Compound & Space group & Method & Si p partial density of states at the Fermi level [per eV per atom of any kind] \\
\hline
orthorhombic Y$_{2}$Ir$_{3}$Si$_{5}$ & #72 & DFT (r2SCAN) & 0.112 \\